1. HfSiO4 (I41/amd), P on Si's site next to a vacancy of Si, charge 0, spin 1/2, about C1 symmetry, nucleus: Hf with 8 O at 1.94 to 2.39 Å, 4.29 Å from the atom with the most spin: HSE06 integrated spin magnetization in the atom's Voronoi volume 0.002 electrons, d-orbital spin population in the atom's PAW sphere 0.003 electrons
2. 4H-SiC (P6_3mc), Ru at an interstitial site (Ru_i), 4H polytype, charge +1, spin 1/2, about Cs symmetry, nucleus: Si with 4 C at 1.78 to 2.01 Å and 1 Ru at 2.17 Å, 2.17 Å from the atom with the most spin, mean of 2 alike: PBEsol on HSE06 geometries integrated spin magnetization in the atom's Voronoi volume 0.044 electrons
3. monoclinic HfO2 (P21/c), Al on Hf's site next to Ta on Hf's site, charge +1, spin 1/2, about C1 symmetry, nucleus: Hf with 7 O at 2.03 to 2.28 Å, 2.28 Å from the atom with the most spin: HSE06 (remark: a lower, rearranged state exists) integrated spin magnetization in the atom's Voronoi volume -0.011 electrons, spin-up minus spin-down p occupation in the atom's PAW sphere -0.001 electrons, d-orbital spin population in the atom's PAW sphere -0.010 electrons
4. Si, Mn-Au pair (Mn_i–Au_Si), charge -1, spin 5/2, about C3v symmetry, nucleus: Mn with 9 Si at 2.50 to 2.76 Å and 1 Au at 2.52 Å, part of the defect and with the most spin: DD-PBE0 on HSE06 geometries (remark: sensitive to the k-mesh) integrated spin magnetization in the atom's Voronoi volume 3.763 electrons